Calculated properties

According to a mean-field microkinetic model on optB88-vdW//rev-vdW-DF2 (worse than guessing on published processes), thermal ALD of NiAl on Al-terminated NiAl(100) from Ni(iPr-dad)2, then Al(CH3CH(CH2)CH3)3 (doses: 10 Pa for 2 s then 100 Pa for 10 s, with 5 s purges, iPr-dad: 1,4-diisopropyl-1,4-diazabutadiene) (remark: this model missed its lab check; the model has no sink for the precursor's carbon, so any that stays limits growth; no growth of NiAl, with solid AlN favoured; that may be false, as this functional puts deposition too far uphill; the co-reactant alone keeps depositing its own metal) has a net per-cycle Al growth at 100 °C of 0.015 atoms/nm² and a net per-cycle Ni growth at 100 °C of 0.00 atoms/nm².